Formula & Symmetry & System & Theory & CBM effective mass [m0] \\
\hline
GeSi2N4 & P2_1/m & (001) biaxial strain, ε = -0.8% & GFN1-xTB (tight binding) & 0.95 \\
Sr2HfTiO6 & Amm2 & -0.8% biaxial strain in the (010) plane & DFT-PBE & 1.83 \\
Sc3InN4 & C2/m & -1% biaxial strain in the (001) plane & DFT (LDA) & 0.45 \\
CdSn2ZnO4 & Imm2 & under an applied pressure of 1.5 GPa & DFT (LDA) & 0.70 \\
SnGe2SiO8 & C2/m & uniaxial strain ∥ [001]: -0.5% & PBE+D3(BJ) & 0.25 \\
M'-LuTaO4 & P2/c & +2% biaxial strain in the (001) plane & DFT-PBE & 2.11 \\
MgZn3S3Se & R3m & +1% uniaxial strain along [1-100] & DFT-PBEsol & 0.16 \\
TiSiC2 & P3m1 & - & DFT (r2SCAN) & 0.68 \\